First-principles data

According to HISS, the germanium–vacancy pair in cubic diamond (C) (M_tot = 2 μ_B at q = 0, M_tot = 1 μ_B at q = -1) (remark: this method missed its lab check) has a (0/1-) thermodynamic transition level above the valence band edge of 2.23 eV and a (0/1-) thermodynamic transition level below the conduction band edge of 3.79 eV. According to HSE06, an iridium interstitial defect in alpha-quartz SiO2 (space group P3221) (energetically preferred configuration in each charge state) (remark: not checked against measurements) has a (2+/1+) thermodynamic transition level above the valence band edge of 2.53 eV. According to r2SCAN with HSE06 band edges, a ruthenium interstitial defect in sphalerite ZnSe (remark: a lower state may be missing; less sure for a partly filled d or f shell; the host's gap may be too narrow) has a (2+/1+) thermodynamic transition level above the valence band edge of 0.91 eV, a (2+/1+) thermodynamic transition level below the conduction band edge of 1.51 eV, a (1+/0) thermodynamic transition level above the valence band edge of 1.50 eV and a (1+/0) thermodynamic transition level below the conduction band edge of 0.92 eV. According to HSEsol, a beryllium vacancy in wurtzite BeO (energetically preferred configuration in each charge state) (remark: not checked against measurements) has a (1-/2-) thermodynamic transition level above the valence band edge of 2.38 eV, a pressure coefficient of the (-1/-2) transition level relative to the valence band maximum of 12 meV/GPa and a pressure coefficient of E_C − ε(-1/-2) of 37 meV/GPa. According to r2SCAN with HSE06 band edges, interstitial Cu in B4C (space group Cm) (remark: a lower state may be missing; less sure for a partly filled d or f shell; the host's gap may be too narrow) has a (1+/1-) thermodynamic transition level above the valence band edge of 3.05 eV and a (1+/1-) thermodynamic transition level below the conduction band edge of 0.75 eV. At the r2SCAN+rVV10 level, an adatom of S on free-standing monolayer WS2 (2H) under 2% biaxial compression (remark: such values missed their lab check) shows a (0/1-) thermodynamic transition level above the valence band edge of 2.32 eV, a (0/1-) thermodynamic transition level below the conduction band edge of -0.21 eV and a (0/-1) transition level referenced to vacuum of -3.55 eV. At the HSE06 level, an iron atom occupying a magnesium lattice site in rock-salt MgO (remark: less sure for a partly filled d or f shell; a charge may not be stable; the host's gap may be too narrow; this method missed its lab check) shows a (2+/1+) thermodynamic transition level above the valence band edge of 0.12 eV and a (2+/1+) thermodynamic transition level below the conduction band edge of 6.42 eV. In experiments on MgO (Fm-3m), the defect level below the conduction band is 3.3 eV (single crystal, for Fe, donor, Fe2+/Fe3+ on Mg site, high-temperature conductivity). At the r2SCAN+rVV10 with HSE06 band edges level, In on Mo's site in 2H-MoTe2 (space group P63/mmc) (remark: a charge may not be stable; this method missed its lab check) shows a (0/1-) thermodynamic transition level above the valence band edge of 0.56 eV, a (0/1-) thermodynamic transition level below the conduction band edge of 0.62 eV, a (1-/2-) thermodynamic transition level above the valence band edge of 1.00 eV and a (1-/2-) thermodynamic transition level below the conduction band edge of 0.19 eV. According to HSE06, an oxygen interstitial defect in α-AlF3 (space group R-3c) (remark: a lower state may be missing; the host's gap may be too narrow; this method missed its lab check) has a (1+/0) thermodynamic transition level above the valence band edge of 1.99 eV, a (1+/0) thermodynamic transition level below the conduction band edge of 8.54 eV, a (0/1-) thermodynamic transition level above the valence band edge of 6.24 eV and a (0/1-) thermodynamic transition level below the conduction band edge of 4.30 eV. At the HSE06 level, a silicon atom occupying a hafnium lattice site adjacent to a silicon atom occupying a hafnium lattice site in ferroelectric orthorhombic HfO2 (energetically preferred configuration in each charge state) (remark: its two charges lie on unlike sites or axes; not checked against measurements) shows a (0/2-) thermodynamic transition level above the valence band edge of 4.52 eV, a pressure coefficient of the (0/-2) transition level relative to the valence band maximum of 58 meV/GPa and a pressure coefficient of E_C − ε(0/-2) of -49 meV/GPa. At the HSE06 level, a single Cl-for-Se substitution in a freestanding 2H-WSe2 monolayer strained in plane to ε_xx = ε_yy = +4% (remark: a shallow level, mostly set by the cell's size; depends on the cell's size; such values missed their lab check) shows a (1+/0) thermodynamic transition level above the valence band edge of 1.02 eV, a (1+/0) thermodynamic transition level below the conduction band edge of 0.47 eV and a (+1/0) transition level referenced to vacuum of -4.57 eV. At the r2SCAN level, a cadmium atom occupying a silicon lattice site in zinc-blende SiGe (atomically ordered alloy, global-minimum geometry for each charge state q) (remark: not checked against measurements) shows a (1-/2-) thermodynamic transition level above the valence band edge of 0.41 eV, a pressure coefficient of the (-1/-2) transition level relative to the valence band maximum of 2 meV/GPa and a pressure coefficient of E_C − ε(-1/-2) of -20 meV/GPa. At the G₀W₀@r2SCAN + r2SCAN relaxation energies level, a hydrogen atom occupying a phosphorus lattice site in cubic GaP (remark: not converged with the cell's size; not checked against measurements) shows a (2+/0) thermodynamic transition level above the valence band edge of 0.86 eV. At the r2SCAN with HSE06 band edges + a polaron self-interaction correction level, Ce on In's site in bixbyite In2O3 (space group Ia-3) (on the 24d site with 6 O neighbours at a mean 2.19 Å) (remark: less sure for a partly filled d or f shell; the host's gap may be too narrow; not checked against measurements) shows a (1+/0) thermodynamic transition level above the valence band edge of 2.05 eV and a (1+/0) thermodynamic transition level below the conduction band edge of 0.55 eV. At the HISS level, an arsenic atom occupying an oxygen lattice site in monoclinic Ga2O3 (4-coordinate O site, mean O–Ga bond length 2.01 Å, spin-only moments 0 μB (charge +3) and 1 μB (charge +2), charge +2 in a higher-lying local minimum) (remark: it has rearranged away from the named sites; one charge is never the lowest (negative U); this method missed its lab check) shows a (3+/2+) thermodynamic transition level above the valence band edge of 4.23 eV and a (3+/2+) thermodynamic transition level below the conduction band edge of 1.17 eV. According to HSE06, O on Se's site in free-standing monolayer SnSe (puckered) (remark: one charge is never the lowest in HSE06 (negative U); such values missed their lab check) has a (1+/0) thermodynamic transition level above the valence band edge of -0.39 eV, a (1+/0) thermodynamic transition level below the conduction band edge of 1.99 eV, a (+1/0) transition level referenced to vacuum of -5.16 eV, a (1-/2-) thermodynamic transition level above the valence band edge of 1.60 eV, a (1-/2-) thermodynamic transition level below the conduction band edge of 0.00 eV and a (-1/-2) transition level referenced to vacuum of -3.17 eV.